Simulation summary

Crystal, System, Theory, Remark, Result
"SiOCH, modeled as methylated amorphous SiO₂ with 2.8 Si-CH₃ and 1.4 OH per nm²", "reaction imidazole → N2C3H3* + H* (by N-H scission, opening one of the surface's Si-O bonds), 1.45 nm² periodic slab model", r2SCAN+rVV10, one patch of a glass that a learned potential made; the slab may have a lower form, length of the new H-O bond in the product 0.97 Å; length of the new N-Si bond in the product 1.78 Å
"Cu₂O(100) with a bridging OH density of 5.6 nm⁻², as a model of the native oxide on Cu", "reaction RuCp2 → C10H9Ru* + H* (by C-H scission, and then H2O leaves to the gas, taking the surface's OH with it; RuCp2 = bis(cyclopentadienyl)ruthenium), 1.43 nm² periodic slab model", r2SCAN+rVV10, -, length of the new H-O bond in the product 1.00 Å; length of the new C-Cu bond in the product 1.86 Å